Computed values

Q: What does r2SCAN meta-GGA give for Hf₂N₂Ti in R3̄m (shear strain of +2.25% between the [0001] and [11̄00] directions)?
A: The theoretical bandgap energy is 0.00 eV.

Q: What does GGA-PBEsol give for AlGaIn₂S₄ in Cm (+1% biaxial strain in (010), no Poisson relaxation)?
A: The theoretical bandgap energy is 0.93 eV.

Q: What does DFT-LDA give for BHg₂ in P3̄m1?
A: The theoretical bandgap energy is 0.00 eV.

Task: estimate the DFT-LDA result for Al₄Ca₃Sn₂ in P6̄2m.
Answer: theoretical bandgap energy 0.00 eV

Q: What does SCAN give for NiPt₂Ru₃ in P4/mmm?
A: The theoretical bandgap energy is 0.00 eV.

Q: What does r2SCAN meta-GGA give for AlGa₅N₆ in P3m1?
A: The theoretical bandgap energy is 2.44 eV.

Task: estimate the evGW0@r²SCAN result for Bi₂Ca₂SSr₂ in I4/mmm (uniaxial strain ∥ [001]: -3%).
Answer: theoretical bandgap energy 1.29 eV

Q: What does evGW0@r²SCAN give for BaO₄Sb₂ in R3̄m?
A: The theoretical bandgap energy is 3.16 eV.